Simulation summary

[MS-PBEl] (100)-oriented tetragonal Br4 Cs2 I2 Tc1 surface (I4/mmm, No. 139), 7.8 Å thick (remark: doubtful: it includes the strain energy of another functional's geometry): surface energy = 0.04 J/m2
[DFT (PBEsol)] TiNb2Ga4 (I4/mmm), (101) surface, 4.2 Å film: surface energy = 1.65 J/m2
[SevenNet-l3i5 (machine-learned potential)] (10-11)-oriented rhombohedral Pt3 Zn2 surface (R-3m, No. 166), 4.8 Å thick: surface energy = 1.65 J/m2
[rMS-RPBEl] (0001)-oriented rhombohedral Pd2 Sc2 Sn1 surface (R-3m, No. 166), 4.9 Å thick (remark: doubtful: it includes the strain energy of another functional's geometry): surface energy = 1.21 J/m2